DFT results

Q: What does DFT-PBE give for a sheet of Tl2O?
A: The electron affinity is 3.67 eV.

Q: What does DFT-r2SCAN give for YPO4 in I41/amd (at the lattice parameters of YAsO4)?
A: The mean distance to the nearest neighbour is 1.700 Å and the mean distance from the P site to its 4 nearest neighbours is 1.559 Å.

Q: What does DFT (LDA) give for Al8Se5S3 in Pm (remark: doubtful: it includes the strain energy of another functional's geometry)?
A: The formation energy is -0.85 eV per atom.

Task: estimate the MACE-MPA-0 (machine-learned potential) result for antifluorite Rb2S (-3% isotropic strain within the (001) plane) (remark: without LO-TO splitting).
Answer: highest zone-center phonon frequency 146 cm⁻¹

Q: What does DFT-PBEsol give for Ta2NbPC2 in Pm?
A: The formation energy is -0.25 eV per atom.

Q: What does DFT-r2SCAN give for ZrTaNbSi6 in P2?
A: The volume is 15.1 Å³ per atom.

Q: What does PET-OMat-S (machine-learned potential) give for Co3Ni4Cu in P4mm (+2% uniaxial strain along [100], other dimensions held)?
A: The energy relative to the unstrained cell is 4.200 meV/atom and the uniaxial stress, positive in tension is 6.000 GPa.

Q: What does GW (G0W0 from PBE) give for AlTlSe2 in I4/mcm (+2.25% biaxial strain in (100), no Poisson relaxation)?
A: The computed band gap is 1.27 eV.

Q: What does DFT-PBEsol give for a sheet of NiClI?
A: The net magnetic moment is 0.65 μB per atom.

Q: What does PET-OMat-S (machine-learned potential) give for FePtCo in I4mm?
A: The shear modulus (Hill average) is 39.69 GPa, the Young's modulus (Hill average) is 111.0 GPa, the elastic constant C11 is 266.7 GPa, the elastic constant C12 is 94.47 GPa, the elastic constant C13 is 185.0 GPa and the elastic constant C33 is 202.4 GPa.

Q: What does PBE+D3 give for CuI in P3m1 (+2% biaxial strain in the (0001) plane)?
A: The mean electron effective mass is 0.22 electron masses.
Measurements on unstrained CuI (cubic (Td)) find an electron mass of 0.3 m_e (single crystal).

Q: What does DFT-PBEsol give for AgNi in Cmmm?
A: The volume is 13.7 Å³ per atom.

Task: estimate the DFT-PBEsol result for TiZrHf2Ba4O12 in I4mm (-1% uniaxial strain parallel to [100]).
Answer: computed smallest direct gap 2.660 eV

Task: estimate the DFT-PBEsol result for Hf2GeO6 in Immm.
Answer: mean electron effective mass 0.49 electron masses

Task: estimate the PBEsol0 result for Al2SeS in P-6m2 (-1.6% biaxial strain in the (0001) plane).
Answer: computed band gap 2.75 eV

Q: What does DFT-PBEsol give for SnMn3C in Pm-3m?
A: The formation energy is -0.12 eV per atom.

Q: What does DFT-PBEsol give for AlIn2P3 in P3m1?
A: The elastic Debye temperature is 342.3 K.

Q: What does DFT-r2SCAN give for PtSn2ZrSe8 in C2/m?
A: The formation energy is -0.66 eV per atom.

Q: What does DFT-PBEsol give for ordered IrGe0.4Si0.6 in P4/mmm (remark: doubtful)?
A: The density of states within about 0.2 eV of the Fermi level is 0.455 states/eV per atom.

Q: What does PET-OMAD-S (machine-learned potential) give for B2AsSb in P3m1?
A: The volume is 15.7 Å³ per atom.

Task: estimate the DFT-PBEsol result for Pd7Pt7Li2 in C2 (+1% isotropic strain within the (001) plane).
Answer: longest distance from Pd to its first shell of neighbours 2.763 Å and strain normal to the (001) plane -0.815 %

Task: estimate the DFT-PBE result for V4SrNa2O12 in P4/nbm (+3% uniaxial strain parallel to [110]).
Answer: computed band gap 2.98 eV

Task: estimate the DFT-PBEsol result for SnSi5C6 in Cm (+2.4% isotropic strain within the (001) plane).
Answer: lattice constant a 16.84 Å, lattice constant b 3.234 Å, lattice constant c 5.433 Å, density 3.975 g/cm³, mean distance to the nearest neighbour 1.915 Å and shortest distance from Si to its first shell of neighbours 1.844 Å

Task: estimate the PBE+U result for EuGe6C8 in Imm2.
Answer: volume 14.2 Å³ per atom

Task: estimate the PET-MAD-S 1.6 (machine-learned potential) result for AlNbTiC in P-3m1 (ordered, space group P-3m1, 0% unlike pairs).
Answer: volume 14.2 Å³ per atom

Task: estimate the DFT-PBE result for Mn4Er3Si4 in Immm.
Answer: volume 16.6 Å³ per atom

Task: estimate the DFT-PBEsol result for SnZn3O4 in P3m1 (remark: doubtful: it includes the strain energy of another functional's geometry).
Answer: formation energy -1.28 eV per atom

Task: estimate the MS2 result for CuTa in Pm-3m (initial space group P4/mmm) (remark: doubtful: it includes the strain energy of another functional's geometry).
Answer: energy relative to the CuPt type structure -113.3 meV/atom

Task: estimate the DFT-PBEsol result for WC-type NbN.
Answer: lowest optical phonon at the zone centre (negative if imaginary) 525.1 cm⁻¹

Task: estimate the DFT-PBE result for ordered Mg0.5Zn0.5O in R-3m ([11-20], [1-100] shear strain component = +1.2%).
Answer: mean distance to the nearest neighbour 2.131 Å, shortest distance from Mg to its first shell of neighbours 2.114 Å and longest distance from Mg to its first shell of neighbours 2.147 Å

Task: estimate the RPBE result for CuCoSbP in P3m1.
Answer: volume 16.5 Å³ per atom

Task: estimate the HSE06@PBE result for ordered Cd0.5Mg0.5S in R3m (+0.5% isotropic strain within the (0001) plane).
Answer: computed smallest direct gap 2.751 eV